Task: estimate the r2SCAN meta-GGA result for tetragonal IrInNa<sub>2</sub>S<sub>4</sub> (P4<sub>1</sub>22).
Answer: density 5.22 g/cm³, energy above competing phases 15 meV/atom and cohesive energy 3.91 eV/atom

Q: What does r2SCAN+rVV10 give for α-GaGeTe?
A: The density is 5.40 g/cm³, the energy above competing phases is -3 meV/atom and the cohesive energy is 3.48 eV/atom.
Measurements on it find a density of 5.46 g/cm³ (rhombohedral, calculated from lattice parameters, X-ray).

Q: What does r2SCAN+U give for orthorhombic MnMgO<sub>3</sub> (Pnma)?
A: The density is 4.64 g/cm³ and the energy above competing phases is 71 meV/atom.

Q: What does r2SCAN meta-GGA give for trigonal MnCoNaGeO<sub>6</sub> (P312)?
A: The density is 4.32 g/cm³, the energy above competing phases is 12 meV/atom and the cohesive energy is 4.79 eV/atom.

Q: What does r2SCAN+rVV10 give for K4In3AlP4 (Pm)?
A: The density is 3.25 g/cm³, the energy above competing phases is 36 meV/atom and the cohesive energy is 3.00 eV/atom.

Q: What does r2SCAN meta-GGA give for orthorhombic V<sub>4</sub>ThO<sub>12</sub> (Pbcn)?
A: The density is 3.44 g/cm³, the energy above competing phases is 32 meV/atom and the cohesive energy is 6.25 eV/atom.

Task: estimate the r2SCAN meta-GGA result for LiZrSe2 (P63/mmc).
Answer: density 5.27 g/cm³, energy above competing phases -26 meV/atom and cohesive energy 4.65 eV/atom

Task: estimate the r2SCAN meta-GGA result for hexagonal K<sub>3</sub>Ta<sub>3</sub>O<sub>12</sub>B<sub>2</sub> (P-62m).
Answer: density 5.54 g/cm³, energy above competing phases -16 meV/atom and cohesive energy 6.51 eV/atom
In experiments on K3Ta3O12B2 (P-62m), the density is 5.61 g/cm³ (single crystal, measured density).

Q: What does r2SCAN meta-GGA give for rhombohedral Ti<sub>2</sub>BiAgO<sub>6</sub> (R3)?
A: The density is 7.07 g/cm³, the energy above competing phases is 52 meV/atom and the cohesive energy is 5.47 eV/atom.

Task: estimate the r2SCAN meta-GGA result for monoclinic ZnGaO<sub>5</sub>P (P2<sub>1</sub>/c).
Answer: density 4.08 g/cm³ and cohesive energy 4.84 eV/atom

Q: What does r2SCAN+rVV10 give for orthorhombic Ag<sub>2</sub>Dy<sub>2</sub>Ba<sub>3</sub>O<sub>5</sub>Te<sub>2</sub> (Cmcm)?
A: The density is 7.29 g/cm³ and the energy above competing phases is 24 meV/atom.

Q: What does r2SCAN+rVV10 give for orthorhombic InGeSiP (Pmm2)?
A: The density is 4.42 g/cm³, the energy above competing phases is 37 meV/atom and the cohesive energy is 3.91 eV/atom.

Task: estimate the r2SCAN meta-GGA result for orthorhombic Ba<sub>3</sub>SiTe<sub>4</sub>Br<sub>2</sub> (Cmc2<sub>1</sub>).
Answer: density 4.51 g/cm³, energy above competing phases 19 meV/atom and cohesive energy 3.90 eV/atom

Q: What does r2SCAN meta-GGA give for monoclinic HfY<sub>2</sub>O<sub>5</sub> (C2/c)?
A: The density is 6.65 g/cm³, the energy above competing phases is 79 meV/atom and the cohesive energy is 7.40 eV/atom.

Q: What does r2SCAN meta-GGA give for BaLaNbVO6 (C2/m)?
A: The density is 6.56 g/cm³ and the cohesive energy is 6.62 eV/atom.

Q: What does r2SCAN+U give for Li2CrO3 (Fddd)?
A: The density is 3.78 g/cm³ and the energy above competing phases is 18 meV/atom.

Task: estimate the r2SCAN meta-GGA result for Na4ReO5 (P-1).
Answer: density 5.13 g/cm³, energy above competing phases 36 meV/atom and cohesive energy 4.46 eV/atom

Q: What does r2SCAN+U give for Ni2(AsO4)F (Cc)?
A: The density is 4.99 g/cm³ and the energy above competing phases is 16 meV/atom.

Q: What does r2SCAN meta-GGA give for InGa2N3 (Cmc21)?
A: The density is 6.48 g/cm³, the energy above competing phases is 12 meV/atom and the cohesive energy is 4.18 eV/atom.

Task: estimate the r2SCAN+rVV10 result for orthorhombic AgCs<sub>2</sub>SbTe<sub>4</sub> (Fddd).
Answer: density 5.28 g/cm³, energy above competing phases 48 meV/atom and cohesive energy 2.78 eV/atom

Task: estimate the r2SCAN meta-GGA result for Cu4Zn3Ga (R-3m).
Answer: density 8.58 g/cm³, energy above competing phases 20 meV/atom, cohesive energy 2.95 eV/atom and states at Fermi level 0.21 per eV per atom

Task: estimate the r2SCAN meta-GGA result for cubic LuHO (F-43m).
Answer: density 9.37 g/cm³, energy above competing phases -21 meV/atom and cohesive energy 5.64 eV/atom

Task: estimate the r2SCAN+U result for rhombohedral CuAgO<sub>2</sub> (R-3m).
Answer: density 7.21 g/cm³ and energy above competing phases 25 meV/atom

Task: estimate the r2SCAN meta-GGA result for orthorhombic OsRuLaB<sub>2</sub> (F222).
Answer: density 9.83 g/cm³, energy above competing phases -5 meV/atom, cohesive energy 6.71 eV/atom and states at Fermi level 0.33 per eV per atom